DFT results

## tetragonal Y₃Te₂Se (space group No. 139), (110) surface, 5.9 Å film
HISS results
remark: doubtful: it includes the strain energy of another functional's geometry
surface energy γ: 0.32 J/m^2

## monoclinic ordered Hg₀.₅Zn₀.₅S (space group No. 8), (010) surface, 3.9 Å film
r²SCAN results
surface energy γ: 0.29 J/m^2

## trigonal intermetallic Ca₂IrZn₆ (space group No. 164), (0001) surface, 6.0 Å film
optPBE-vdW results
remark: doubtful: it includes the strain energy of another functional's geometry
surface energy γ: 0.88 J/m^2

## Mn5Fe2 (space group C2/c), (100) surface, 10.7 Å film
GGA-PBEsol results
remark: doubtful
surface energy γ: 3.44 J/m^2

## hexagonal intermetallic ScCuIn (space group No. 194), (11-20) surface, 6.7 Å film
LDA results
remark: doubtful: it includes the strain energy of another functional's geometry
surface energy γ: 1.64 J/m^2

## Cd2ZnTe3 (space group Cc), (010) surface, 6.7 Å film
vdW-DF2 results
remark: doubtful: it includes the strain energy of another functional's geometry
surface energy γ: 0.27 J/m^2

## orthorhombic cesium gold germanide Cs₃AuGe₄ (space group No. 59), (100) surface, 10.7 Å film
HISS results
remark: doubtful: it includes the strain energy of another functional's geometry
surface energy γ: 0.29 J/m^2

## monoclinic rubidium calcium tin selenide Rb₂CaSn₂Se₄ (space group No. 12), (010) surface, 4.2 Å film
PET-OMat-S (machine-learned potential) results
surface energy γ: 0.19 J/m^2

## tetragonal Rb (space group No. 139), (001) surface, 5.3 Å film
WC results
surface energy γ: 0.23 J/m^2

## orthorhombic chromium palladium arsenide CrPdAs (space group No. 62), (010) surface, 7.5 Å film
r²SCAN results
surface energy γ: 1.23 J/m^2

## HfPdCu (space group I4mm), (110) surface, 11.9 Å film
r²SCAN results
surface energy γ: 1.72 J/m^2

## trigonal ordered Ga₀.₇₅Al₀.₂₅As (space group No. 156), (11-20) surface, 6.0 Å film
GGA-PBEsol results
surface energy γ: 0.68 J/m^2

## tetragonal sodium magnesium antimonide NaMgSb (space group No. 129), (001) surface, 7.6 Å film
r²SCAN results
surface energy γ: 0.25 J/m^2

## tetragonal intermetallic V₃Cr₅ (space group No. 123), (110) surface, 6.1 Å film
LDA results
remark: doubtful: it includes the strain energy of another functional's geometry
surface energy γ: 3.75 J/m^2

## monoclinic ordered PbS₀.₇₅Se₀.₂₅ (space group No. 11), (010) surface, 4.2 Å film
LDA results
remark: doubtful: it includes the strain energy of another functional's geometry
surface energy γ: 0.34 J/m^2

## orthorhombic intermetallic Ta₅Ru₆Ni (space group No. 71), (001) surface, 12.8 Å film
GGA-PBEsol results
surface energy γ: 2.81 J/m^2

## TaCo2NiSi5 (space group P3m1), (11-20) surface, 5.7 Å film
PET-OMat-S (machine-learned potential) results
surface energy γ: 1.82 J/m^2

## tetragonal intermetallic Pd₄Au₅ (space group No. 139), (100) surface, 4.3 Å film
GGA-PBEsol results
surface energy γ: 1.74 J/m^2

## tetragonal intermetallic V₅Al₄ (space group No. 139), (110) surface, 6.1 Å film
r²SCAN results
surface energy γ: 1.84 J/m^2

## tetragonal intermetallic CaMgGa₃ (space group No. 119), (100) surface, 4.2 Å film
r2SCAN+D4 results
surface energy γ: 0.95 J/m^2

## monoclinic cesium aluminum selenide CsAlSe₂ (space group No. 15), (100) surface, 10.6 Å film
r²SCAN results
surface energy γ: 0.22 J/m^2

## trigonal gold indium antimonide AuInSb (space group No. 156), (11-20) surface, 6.1 Å film
SOGGA results
remark: doubtful: it includes the strain energy of another functional's geometry
surface energy γ: 0.68 J/m^2

## tetragonal intermetallic CaCo₄Sn₆ (space group No. 121), (001) surface, 13.9 Å film
mBEEF results
remark: doubtful: it includes the strain energy of another functional's geometry
surface energy γ: 1.06 J/m^2

## monoclinic intermetallic Mg₂Au₂Ag₃ (space group No. 12), (100) surface, 13.2 Å film
PET-OMAD-S (machine-learned potential) results
surface energy γ: 1.21 J/m^2

## orthorhombic ordered Cd₀.₅Hg₀.₅S (space group No. 33), (100) surface, 14.3 Å film
HSE results
surface energy γ: 0.27 J/m^2

## IrIn2BiO8 (space group Cmmm), (010) surface, 10.4 Å film
r²SCAN results
remark: not the ground state
surface energy γ: 0.64 J/m^2

## Mn2AuC (space group R-3m), (11-20) surface, 8.6 Å film
WC results
remark: doubtful: it includes the strain energy of another functional's geometry
surface energy γ: 2.37 J/m^2

## Pt (space group I4/mmm), (110) surface, 21.3 Å film
MEAM (force field) results
surface energy γ: 1.14 J/m^2
experimental value: Pt (Fm-3m): mean surface energy 2.28 J/m² (solid at melting point)

## LiMgCl2Br (space group P21/m), (100) surface, 12.5 Å film
SG4 results
surface energy γ: 0.17 J/m^2

## tetragonal intermetallic WPtCu (space group No. 129), (100) surface, 5.5 Å film
r²SCAN results
surface energy γ: 2.38 J/m^2

## cubic intermetallic TiRuRhZn (space group No. 216), (110) surface, 6.4 Å film
PET-OMat-S (machine-learned potential) results
surface energy γ: 1.94 J/m^2

## ScZr2Ni2 (space group P4/mbm), (101) surface, 10.4 Å film
r²SCAN results
surface energy γ: 1.82 J/m^2